Calculated properties

When TaIrPtNi (space group I-4m2) is calculated with HSE (remark: without LO-TO splitting), the highest phonon wavenumber at q = 0 (without LO–TO splitting) is 216 1/cm. When cubic antiperovskite Ca3GeO (space group Pm-3m) (+1.5% uniaxial strain along [001], other dimensions held) is calculated with r²SCAN (remark: without LO-TO splitting), the highest phonon wavenumber at q = 0 (without LO–TO splitting) is 346 1/cm. When HfV5C3N3 (space group P3m1) is calculated with MACE-MPA-0 (machine-learned potential) (remark: without LO-TO splitting), the highest phonon wavenumber at q = 0 (without LO–TO splitting) is 626 1/cm. We ran GGA-PBEsol on RbKAg2Se2 (rubidium potassium silver selenide) (space group P4mm) (remark: without LO-TO splitting) and found that its highest phonon wavenumber at q = 0 (without LO–TO splitting) is 141 1/cm. We ran GGA-PBEsol on Nb4AlGeC2 (space group P-6m2) (remark: without LO-TO splitting) and found that its highest phonon wavenumber at q = 0 (without LO–TO splitting) is 640 1/cm. We ran r²SCAN on Ga2AsSb (space group Pmn21) (remark: without LO-TO splitting) and found that its highest phonon wavenumber at q = 0 (without LO–TO splitting) is 257 1/cm. When Cu3Au-type AuAg3 is calculated with rev-vdW-DF2 (remark: without LO-TO splitting), the highest phonon wavenumber at q = 0 (without LO–TO splitting) is 165 1/cm. We ran r²SCAN on pyrochlore-type scandium pyrosilicate (remark: without LO-TO splitting) and found that its highest phonon wavenumber at q = 0 (without LO–TO splitting) is 880 1/cm. When BeCdGe2As4 (space group I-4) (uniaxial strain ∥ [001]: +2%, transverse dimensions constant) is calculated with GGA-PBEsol (remark: without LO-TO splitting), the highest phonon wavenumber at q = 0 (without LO–TO splitting) is 469 1/cm. When In2Al2NP3 (space group Pmm2) (uniaxial strain ∥ [010]: +3%) is calculated with GFN1-xTB (tight binding) (remark: without LO-TO splitting), the highest phonon wavenumber at q = 0 (without LO–TO splitting) is 430 1/cm. We ran LDA on Ag2GeS2Te (space group Cmc21) (+4.5% [010]/[001] shear strain) (remark: without LO-TO splitting) and found that its highest phonon wavenumber at q = 0 (without LO–TO splitting) is 388 1/cm. We ran GGA-PBEsol on Be4MgSe4Te (space group Imm2) (remark: without LO-TO splitting) and found that its highest phonon wavenumber at q = 0 (without LO–TO splitting) is 565 1/cm. When NiAs-type titanium monosulphide ((10-10) plane strained biaxially by -1.6%) is calculated with HSE (remark: without LO-TO splitting), the highest phonon wavenumber at q = 0 (without LO–TO splitting) is 371 1/cm. We ran HSE on BaLaN (barium lanthanum nitride) (space group P4/nmm) (remark: doubtful: differences from other cells or methods may come from unequal k-meshes, smearings or other settings; without LO-TO splitting) and found that its highest phonon wavenumber at q = 0 (without LO–TO splitting) is 383 1/cm. We ran HSE on Cd3In3P3Se2S (space group Cm) (under 1 GPa pressure) (remark: without LO-TO splitting) and found that its highest phonon wavenumber at q = 0 (without LO–TO splitting) is 352 1/cm. When La2RhNi2 intermetallic (space group Immm) is calculated with GGA-PBEsol (remark: without LO-TO splitting), the highest phonon wavenumber at q = 0 (without LO–TO splitting) is 229 1/cm.